Calculated properties

HSE06 + Boltzmann transport with a constant mean free path predicts that cubic Laves phase NbBe2 (at the r2SCAN equilibrium geometry) (remark: not checked against measurements) has a [ρ(B) − ρ(0)]/ρ(0) (orbital, B ⊥ J, mean of three axes, Bλ = 100 T nm) of 1.3 %, a [ρ(B) − ρ(0)]/ρ(0) (orbital, B ⊥ J, mean of three axes, Bλ = 1000 T nm) of 55 %, a relative resistivity change from orbital motion in a longitudinal magnetic field, averaged over three axes at Bℓ = 100 T nm of 0.89 % and a relative resistivity change from orbital motion in a longitudinal magnetic field, averaged over three axes at Bℓ = 1000 T nm of 21 %. LC-ωPBE-D3(BJ)/SMD//B3LYP-D4 with no outer waters predicts that the aqueous equilibrium [WOF5]⁻ + HF ⇌ [WF6(OH)]⁻ (remark: not checked against measurements, and ωB97M-V/SMD's mean absolute error on binding constants is 8.1 log units) has a log10(K_eq) at T = 25 °C of -13.0. r2SCAN+rVV10 predicts that a T-phase (P42/nmc) ZrO2 (001) film with 2 layers of metal ions and vacuum on both sides (3.6 x 3.6 x 5.2 Å reference cell for hkl, uncovered surfaces) (remark: not checked against measurements) has a ⟨d_bond⟩ in cation layer 1 from the surface (both faces averaged) of 2.027 Å. binary-encounter-Bethe (BEB) theory on Hartree-Fock orbitals with an ωB97M-V threshold gives gaseous AlFI2 (name: fluorodiiodoaluminium) (remark: not checked against measurements) a total electron-impact ionization cross section at the peak of 13.0 Å² and an electron energy at which the ionization cross section peaks of 60 eV.